DFT-r2SCAN gives Nb2VAuN (space group P4/mmm) an electrons per atom (filled shells, N 2p) of 4.1 and a band centre from the Fermi level (filled shells, N 2p) of -6.14 eV.
r²SCAN+rVV10 predicts that C14H23NOSi (space group No. 2) has a formation energy of -0.20 eV/atom.